Relaxed structures from a DFT study of CH3CC adsorbed on Al-terminated Ni2Al3(10-11)

They can include metastable forms and reference structures, such as a clean host or a free molecule. Learned potentials proposed many of the starting structures, and made any amorphous part.

A slab (Al60C3H3Ni30), relaxed in rev-vdW-DF2 with the first 50 atoms held:
96
Lattice="11.7163 0 0 -5.5533 10.3166 0 0 0 25" pbc="T T F"
Al 5.361 1.13 6
Al 1.908 3.193 6
Al -1.546 5.256 6
Al 6.716 7.32 6
Al 3.262 9.383 6
Al 2.685 0.572 6.107
Al 8.154 1.882 6.054
Al -0.769 2.635 6.107
Al 4.7 3.946 6.054
Al 7.493 4.698 6.107
Al 1.246 6.009 6.054
Al 4.039 6.762 6.107
Al -2.208 8.072 6.054
Al 0.585 8.825 6.107
Al 6.055 10.136 6.054
Ni 9.837 0.777 7.418
Ni 6.383 2.841 7.418
Ni 2.929 4.904 7.418
Ni -0.524 6.967 7.418
Ni -3.978 9.031 7.418
Ni 7.162 0.221 7.528
Ni 3.708 2.284 7.528
Ni 0.254 4.348 7.528
Ni -3.2 6.411 7.528
Ni 5.063 8.474 7.528
Al 2.598 0.427 8.839
Al -0.856 2.49 8.839
Al 7.407 4.553 8.839
Al 3.953 6.617 8.839
Al 0.499 8.68 8.839
Al 5.391 1.179 8.892
Al 8.184 1.932 8.946
Al 1.937 3.243 8.892
Al 4.73 3.995 8.946
Al -1.517 5.306 8.892
Al 1.276 6.059 8.946
Al 6.746 7.369 8.892
Al -2.178 8.122 8.946
Al 3.292 9.433 8.892
Al 6.085 10.185 8.946
Ni 7.074 0.074 10.257
Ni 3.62 2.138 10.257
Ni 0.166 4.201 10.257
Ni -3.287 6.264 10.257
Ni 4.975 8.328 10.257
Ni 0.945 1.582 10.366
Ni 9.207 3.645 10.366
Ni 5.753 5.708 10.366
Ni 2.299 7.771 10.366
Ni -1.155 9.835 10.366
Al 8.112 1.808 11.644
Al 4.65 3.864 11.636
Al 1.196 5.915 11.632
Al -2.252 7.991 11.64
Al 2.617 0.438 11.696
Al -0.85 2.513 11.717
Al 7.42 4.576 11.718
Al 6.792 7.425 11.736
Al 0.509 8.694 11.705
Al 3.306 9.502 11.728
Al 5.994 10.034 11.704
Al 5.415 1.22 11.776
Al 1.962 3.276 11.761
Al -1.494 5.341 11.775
Al 3.987 6.681 11.765
Ni 0.867 1.427 13.173
Ni 9.078 3.474 13.216
Ni 5.617 5.525 13.199
Ni 2.18 7.552 13.166
Ni -3.941 9.149 13.241
Ni -1.235 9.639 13.196
Ni 9.939 0.847 13.283
Ni 6.469 2.907 13.28
Ni 2.963 4.947 13.257
Ni -0.502 7.062 13.271
Al 2.782 0.65 14.442
Al 8.04 1.532 14.416
Al 4.54 3.61 14.401
Al 1.047 5.729 14.404
Al 6.55 7.411 14.393
Al -2.432 7.818 14.414
Al 3.436 9.243 14.352
Al 5.411 1.074 14.485
Al -0.749 2.719 14.48
Al 1.883 3.171 14.483
Al 7.494 4.824 14.479
Al -1.597 5.262 14.485
Al 0.709 8.881 14.455
Al 3.927 6.588 14.634
Al 6.09 10.181 14.717
C 4.769 8.116 15.484
C 5.771 8.816 16.145
C 6.374 8.464 17.47
H -4.273 8.723 17.521
H 6.237 7.4 17.726
H 5.866 9.063 18.248

A slab (Al60C3H3Ni30), relaxed in rev-vdW-DF2 with the first 50 atoms held:
96
Lattice="11.7163 0 0 -5.5533 10.3166 0 0 0 25" pbc="T T F"
Al 5.361 1.13 6
Al 1.908 3.193 6
Al -1.546 5.256 6
Al 6.716 7.32 6
Al 3.262 9.383 6
Al 2.685 0.572 6.107
Al 8.154 1.882 6.054
Al -0.769 2.635 6.107
Al 4.7 3.946 6.054
Al 7.493 4.698 6.107
Al 1.246 6.009 6.054
Al 4.039 6.762 6.107
Al -2.208 8.072 6.054
Al 0.585 8.825 6.107
Al 6.055 10.136 6.054
Ni 9.837 0.777 7.418
Ni 6.383 2.841 7.418
Ni 2.929 4.904 7.418
Ni -0.524 6.967 7.418
Ni -3.978 9.031 7.418
Ni 7.162 0.221 7.528
Ni 3.708 2.284 7.528
Ni 0.254 4.348 7.528
Ni -3.2 6.411 7.528
Ni 5.063 8.474 7.528
Al 2.598 0.427 8.839
Al -0.856 2.49 8.839
Al 7.407 4.553 8.839
Al 3.953 6.617 8.839
Al 0.499 8.68 8.839
Al 5.391 1.179 8.892
Al 8.184 1.932 8.946
Al 1.937 3.243 8.892
Al 4.73 3.995 8.946
Al -1.517 5.306 8.892
Al 1.276 6.059 8.946
Al 6.746 7.369 8.892
Al -2.178 8.122 8.946
Al 3.292 9.433 8.892
Al 6.085 10.185 8.946
Ni 7.074 0.074 10.257
Ni 3.62 2.138 10.257
Ni 0.166 4.201 10.257
Ni -3.287 6.264 10.257
Ni 4.975 8.328 10.257
Ni 0.945 1.582 10.366
Ni 9.207 3.645 10.366
Ni 5.753 5.708 10.366
Ni 2.299 7.771 10.366
Ni -1.155 9.835 10.366
Al 8.113 1.772 11.65
Al 4.651 3.856 11.64
Al 1.187 5.922 11.637
Al -2.267 7.978 11.632
Al 6.008 10.055 11.616
Al 2.608 0.452 11.696
Al -0.846 2.498 11.712
Al 7.424 4.574 11.713
Al 3.949 6.615 11.678
Al 0.507 8.709 11.711
Al 5.418 1.219 11.754
Al 1.959 3.283 11.77
Al -1.498 5.339 11.757
Al 6.756 7.405 11.822
Al 3.317 9.436 11.857
Ni -1.262 9.661 13.142
Ni 0.835 1.392 13.21
Ni 9.102 3.472 13.153
Ni 5.647 5.521 13.186
Ni -0.505 7.026 13.245
Ni 2.157 7.594 13.181
Ni -3.886 9.109 13.212
Ni 9.866 0.85 13.284
Ni 6.432 2.902 13.254
Ni 2.979 4.98 13.287
Al 4.083 6.875 14.347
Al 5.889 9.802 14.311
Al 4.546 3.648 14.423
Al 1.06 5.732 14.414
Al -2.334 7.886 14.449
Al 2.745 0.62 14.455
Al 5.421 1.053 14.453
Al 8.057 1.724 14.473
Al -0.755 2.692 14.47
Al 1.887 3.163 14.483
Al 7.497 4.681 14.5
Al -1.62 5.253 14.462
Al 0.521 8.795 14.499
Al 6.807 7.235 14.618
Al 3.06 9.457 14.68
C 5.316 8.202 15.459
C 4.068 8.366 16.06
H 2.576 7.528 17.399
C 3.654 7.756 17.37
H 4.235 6.85 17.617
H 3.842 8.494 18.172

A slab (Al60C3H3Ni30), relaxed in rev-vdW-DF2 with the first 50 atoms held:
96
Lattice="11.7163 0 0 -5.5533 10.3166 0 0 0 25" pbc="T T F"
Al 5.361 1.13 6
Al 1.908 3.193 6
Al -1.546 5.256 6
Al 6.716 7.32 6
Al 3.262 9.383 6
Al 2.685 0.572 6.107
Al 8.154 1.882 6.054
Al -0.769 2.635 6.107
Al 4.7 3.946 6.054
Al 7.493 4.698 6.107
Al 1.246 6.009 6.054
Al 4.039 6.762 6.107
Al -2.208 8.072 6.054
Al 0.585 8.825 6.107
Al 6.055 10.136 6.054
Ni 9.837 0.777 7.418
Ni 6.383 2.841 7.418
Ni 2.929 4.904 7.418
Ni -0.524 6.967 7.418
Ni -3.978 9.031 7.418
Ni 7.162 0.221 7.528
Ni 3.708 2.284 7.528
Ni 0.254 4.348 7.528
Ni -3.2 6.411 7.528
Ni 5.063 8.474 7.528
Al 2.598 0.427 8.839
Al -0.856 2.49 8.839
Al 7.407 4.553 8.839
Al 3.953 6.617 8.839
Al 0.499 8.68 8.839
Al 5.391 1.179 8.892
Al 8.184 1.932 8.946
Al 1.937 3.243 8.892
Al 4.73 3.995 8.946
Al -1.517 5.306 8.892
Al 1.276 6.059 8.946
Al 6.746 7.369 8.892
Al -2.178 8.122 8.946
Al 3.292 9.433 8.892
Al 6.085 10.185 8.946
Ni 7.074 0.074 10.257
Ni 3.62 2.138 10.257
Ni 0.166 4.201 10.257
Ni -3.287 6.264 10.257
Ni 4.975 8.328 10.257
Ni 0.945 1.582 10.366
Ni 9.207 3.645 10.366
Ni 5.753 5.708 10.366
Ni 2.299 7.771 10.366
Ni -1.155 9.835 10.366
Al 4.651 3.867 11.631
Al 6.02 10.056 11.631
Al 2.614 0.434 11.706
Al 8.096 1.796 11.653
Al -0.827 2.531 11.734
Al 7.417 4.583 11.723
Al 1.168 5.918 11.689
Al 3.959 6.62 11.688
Al -2.229 7.966 11.669
Al 3.34 9.478 11.732
Al 5.401 1.226 11.774
Al 1.971 3.285 11.77
Al -1.506 5.35 11.78
Al 6.767 7.41 11.782
Al 0.513 8.719 11.75
Ni 2.233 7.643 13.097
Ni 9.893 0.855 13.236
Ni 0.838 1.395 13.199
Ni 9.092 3.458 13.205
Ni 5.621 5.503 13.194
Ni -0.441 7.024 13.177
Ni -1.252 9.673 13.214
Ni 6.417 2.925 13.277
Ni 2.939 5.034 13.306
Ni -3.899 9.113 13.289
Al 2.772 0.764 14.419
Al 4.441 3.589 14.389
Al 4.131 6.92 14.405
Al 3.201 9.412 14.403
Al 5.871 9.792 14.388
Al 5.435 1.041 14.467
Al 8.027 1.66 14.464
Al 1.703 3.336 14.462
Al 7.502 4.742 14.499
Al -1.506 5.079 14.546
Al 6.79 7.247 14.492
Al -2.312 7.859 14.498
Al -0.784 2.552 14.552
Al 1.295 6.087 14.741
Al 0.609 8.743 14.674
C -0.776 6.745 15.228
C 0.306 7.264 16.067
C 0.188 7.307 17.565
H -0.646 7.961 17.88
H -0.02 6.302 17.976
H 1.111 7.683 18.033

A slab (Al60C3H3Ni30), relaxed in rev-vdW-DF2 with the first 50 atoms held:
96
Lattice="11.7163 0 0 -5.5533 10.3166 0 0 0 25" pbc="T T F"
Al 5.361 1.13 6
Al 1.908 3.193 6
Al -1.546 5.256 6
Al 6.716 7.32 6
Al 3.262 9.383 6
Al 2.685 0.572 6.107
Al 8.154 1.882 6.054
Al -0.769 2.635 6.107
Al 4.7 3.946 6.054
Al 7.493 4.698 6.107
Al 1.246 6.009 6.054
Al 4.039 6.762 6.107
Al -2.208 8.072 6.054
Al 0.585 8.825 6.107
Al 6.055 10.136 6.054
Ni 9.837 0.777 7.418
Ni 6.383 2.841 7.418
Ni 2.929 4.904 7.418
Ni -0.524 6.967 7.418
Ni -3.978 9.031 7.418
Ni 7.162 0.221 7.528
Ni 3.708 2.284 7.528
Ni 0.254 4.348 7.528
Ni -3.2 6.411 7.528
Ni 5.063 8.474 7.528
Al 2.598 0.427 8.839
Al -0.856 2.49 8.839
Al 7.407 4.553 8.839
Al 3.953 6.617 8.839
Al 0.499 8.68 8.839
Al 5.391 1.179 8.892
Al 8.184 1.932 8.946
Al 1.937 3.243 8.892
Al 4.73 3.995 8.946
Al -1.517 5.306 8.892
Al 1.276 6.059 8.946
Al 6.746 7.369 8.892
Al -2.178 8.122 8.946
Al 3.292 9.433 8.892
Al 6.085 10.185 8.946
Ni 7.074 0.074 10.257
Ni 3.62 2.138 10.257
Ni 0.166 4.201 10.257
Ni -3.287 6.264 10.257
Ni 4.975 8.328 10.257
Ni 0.945 1.582 10.366
Ni 9.207 3.645 10.366
Ni 5.753 5.708 10.366
Ni 2.299 7.771 10.366
Ni -1.155 9.835 10.366
Al 8.101 1.819 11.639
Al 1.208 5.93 11.615
Al 2.622 0.468 11.742
Al -0.848 2.503 11.702
Al 1.94 3.283 11.737
Al 4.638 3.839 11.67
Al 3.974 6.669 11.742
Al -2.253 7.985 11.652
Al 0.513 8.701 11.692
Al 6.01 10.043 11.657
Al 5.431 1.217 11.761
Al 7.449 4.609 11.765
Al -1.468 5.348 11.762
Al 6.777 7.404 11.77
Al 3.308 9.495 11.769
Ni 2.946 4.958 13.149
Ni 5.654 5.546 13.118
Ni 0.838 1.378 13.213
Ni 6.411 2.92 13.247
Ni 9.117 3.46 13.236
Ni -0.421 7.079 13.228
Ni 2.183 7.599 13.22
Ni -1.263 9.664 13.2
Ni 9.898 0.881 13.266
Ni -3.924 9.08 13.285
Al 7.921 1.537 14.374
Al -0.663 2.761 14.45
Al 2.035 3.114 14.418
Al 1.071 5.641 14.357
Al -2.296 7.814 14.449
Al 0.67 9.009 14.431
Al 5.213 1.234 14.453
Al -1.544 5.287 14.461
Al 6.724 7.281 14.485
Al 3.316 9.347 14.475
Al 5.898 9.864 14.456
Al 2.663 0.532 14.551
Al 4.608 3.899 14.556
Al 7.549 4.602 14.603
Al 3.885 6.713 14.595
C 5.409 5.713 15.264
C 6.693 5.782 15.936
C 6.833 6.033 17.412
H 7.881 6.233 17.684
H 6.217 6.888 17.742
H 6.501 5.152 17.991
